Simulation summary

Calculations on the hafnium monosilicide (201) surface [Pnma, orthorhombic] (outer planes as cut: Hf/HfSi/Si/Si at depths of 0.0/0.6/1.2/1.5 Å, axes: 6.9 × 3.8 × 5.2 Å) with r²SCAN+rVV10//rev-vdW-DF2 (remark: not checked against measurements) yield a surface energy of 2.71 J/m2.
With r²SCAN+rVV10//ωB97M-V, we obtain for the gas-phase reaction Ni(EtCp)2 → NiH(EtCp) + cyclo[C(CHCH3)CHCHCHCH] (remark: the same calculation in ωB97M-V missed its lab check on main-group barriers; the saddle lies below the separated products; a bond opens before this saddle, over an unknown barrier) an activation enthalpy at 298 K (one step) of 199.3 kJ/mol.
With optB86b-vdW on r²SCAN geometries, we obtain for W on Ir's site in Ir [Fm-3m] (remark: not checked against measurements) a solution energy (against bulk W) of -1.30 eV.
Calculations on the reaction CH3N(CH2)CH2CHN(CH2)CH3* → CH3NCH2CHN(CH2)CH3* + CH2* on Co/Si-terminated CoSi(100) with harmonic transition-state theory on rev-vdW-DF2 (remark: this method missed its lab check on barriers) yield a log10 of the forward rate constant in s⁻¹ (200 °C) of 2.5, a log10 of the forward rate constant in s⁻¹ (300 °C) of 4.4, a log10 of the forward rate constant in s⁻¹ (400 °C) of 5.8 and a log10 of the backward rate constant in s⁻¹ (300 °C, per site at unit coverages) of 1.7.
With rev-vdW-DF2, we obtain for a layer of adsorbed P atoms on Ni/Si-terminated NiSi(010) (lattice parameters b < a < c) (surface cell area 1.16 nm²) a work function (0.9 per nm²) of 5.05 eV, a mean Bader charge per adsorbate (0.9 per nm²) of -0.88 e, a work function (3.5 per nm²) of 5.11 eV, a mean Bader charge per adsorbate (3.5 per nm²) of -0.88 e, a work function (5.2 per nm²) of 5.13 eV and a mean Bader charge per adsorbate (5.2 per nm²) of -0.64 e.
With r2SCAN, we obtain for monoclinic (P21/c) ZrO2 with Y on 3.12% of the cation sites and Nb on 3.12% of the cation sites (stress-free, one quasi-random Zr30YNbO64 cell) (remark: not checked against measurements) an energy relative to the polar Pca21 phase of -46.9 meV per formula unit.
Calculations on gaseous Si(allyl)Me3 (name: (allyl)trimethylsilane) with binary-encounter-Bethe (BEB) theory on Hartree-Fock orbitals with an ωB97M-V threshold (remark: not checked against measurements) yield an electron-impact ionization rate coefficient (Maxwellian electrons, kT = 2 eV) of 4.4e-16 m³/s, an electron-impact ionization rate coefficient (Maxwellian electrons, kT = 3 eV) of 3.5e-15 m³/s, an electron-impact ionization rate coefficient (Maxwellian electrons, kT = 5 eV) of 2.4e-14 m³/s and an electron-impact ionization rate coefficient (Maxwellian electrons, kT = 10 eV) of 1.3e-13 m³/s.
With rev-vdW-DF2, we obtain for a 4-atom Sb cluster on monolayer MoS2 (unreacted with the surface) (remark: the same calculation in r2SCAN+rVV10 missed its lab check) an energy of the heaped or upright form less the flat-lying form of -1.67 eV.